First-principles data

| Formula | Symmetry | Case | Theory | Remark | Result |
|---|---|---|---|---|---|
| K4GeSe4 | No. 218 | Br_Se center, atomic position 24i: 0.1, 0.35, 0.61 | r²SCAN+rVV10 with HSE06 band edges | - | emission bandwidth at 300 K for hole capture by a center of charge 0 0.51 eV |
| MgCdGe2As4 | No. 82 | V_As center | r²SCAN+rVV10 with HSE06 band edges | - | emission bandwidth at 300 K for electron capture by a center of charge 0 0.24 eV |
| scheelite-type LuVO4 | I41/a | Si on V's site | r²SCAN with HSE06 band edges | further charges may be stable | emission bandwidth at 300 K for electron capture by a center of charge 0 0.67 eV |
| RbSmO2 | No. 166 | Sm_i center | r²SCAN with HSE06 band edges | further charges may be stable | emission bandwidth at 300 K for hole capture by a center of charge +2 0.59 eV |